Task: estimate the Boltzmann equation in r2SCAN result for Be5SeS4 (I-4m2) (temperature: 300).
Answer: r²SCAN-calculated mean κph at 300 K 72.2 W/m-K, smallest eigenvalue of the κL tensor at 300 K (r2SCAN-BTE) 39.43 W/m-K, ratio of maximum to minimum directional lattice thermal conductivity at 300 K from the Boltzmann transport equation with the r2SCAN functional 2.25, mean fractional phonon linewidth at T = 300 K from r²SCAN Boltzmann transport calculations 0.31 % and relative coherence contribution to the lattice thermal conductivity at 300 K (BTE, r2SCAN) 0.26 %

Task: estimate the Boltzmann equation in r2SCAN result for AlBO3 (P6322) (temperature: 300).
Answer: r²SCAN-calculated mean κph at 300 K 30.1 W/m-K, smallest eigenvalue of the κL tensor at 300 K (r2SCAN-BTE) 29.65 W/m-K, ratio of maximum to minimum directional lattice thermal conductivity at 300 K from the Boltzmann transport equation with the r2SCAN functional 1.05, mean fractional phonon linewidth at T = 300 K from r²SCAN Boltzmann transport calculations 0.70 % and relative coherence contribution to the lattice thermal conductivity at 300 K (BTE, r2SCAN) 1.00 %

Task: estimate the Boltzmann equation in r2SCAN result for Be2B2O5 (P21) (temperature: 300).
Answer: r²SCAN-calculated mean κph at 300 K 74.3 W/m-K, smallest eigenvalue of the κL tensor at 300 K (r2SCAN-BTE) 60.41 W/m-K, ratio of maximum to minimum directional lattice thermal conductivity at 300 K from the Boltzmann transport equation with the r2SCAN functional 1.62, mean fractional phonon linewidth at T = 300 K from r²SCAN Boltzmann transport calculations 0.31 % and relative coherence contribution to the lattice thermal conductivity at 300 K (BTE, r2SCAN) 0.39 %

As measured, Sc2O3 (Ia-3) has a thermal conductivity of 17 W/(m K) (bixbyite, 298 K).
Task: estimate the Boltzmann equation in r2SCAN result for cubic Sc2O3 (temperature: 300).
Answer: r²SCAN-calculated mean κph at 300 K 14.2 W/m-K, smallest eigenvalue of the κL tensor at 300 K (r2SCAN-BTE) 14.22 W/m-K, ratio of maximum to minimum directional lattice thermal conductivity at 300 K from the Boltzmann transport equation with the r2SCAN functional 1.00, mean fractional phonon linewidth at T = 300 K from r²SCAN Boltzmann transport calculations 1.15 % and relative coherence contribution to the lattice thermal conductivity at 300 K (BTE, r2SCAN) 8.81 %

Q: What does Boltzmann equation in r2SCAN give for Mg2SnCN4 (P-3m1) (temperature: 300)?
A: The r²SCAN-calculated mean κph at 300 K is 12.5 W/m-K, the smallest eigenvalue of the κL tensor at 300 K (r2SCAN-BTE) is 8.24 W/m-K, the ratio of maximum to minimum directional lattice thermal conductivity at 300 K from the Boltzmann transport equation with the r2SCAN functional is 1.78, the mean fractional phonon linewidth at T = 300 K from r²SCAN Boltzmann transport calculations is 1.85 % and the relative coherence contribution to the lattice thermal conductivity at 300 K (BTE, r2SCAN) is 2.35 %.

Task: estimate the Boltzmann equation in r2SCAN result for SnPtS (Pca21) (temperature: 300).
Answer: r²SCAN-calculated mean κph at 300 K 13.33 W/m-K, smallest eigenvalue of the κL tensor at 300 K (r2SCAN-BTE) 11.50 W/m-K, ratio of maximum to minimum directional lattice thermal conductivity at 300 K from the Boltzmann transport equation with the r2SCAN functional 1.31, r2SCAN average phonon linewidth-to-frequency ratio at 300 K 0.3 % and relative coherence contribution to the lattice thermal conductivity at 300 K (BTE, r2SCAN) 0.37 %